Neutral V_Se in a sheet of Sn3S4Se2 (36-atom supercell) was studied in HSE12 (remark: doubtful), where its EA equals 4.87 eV.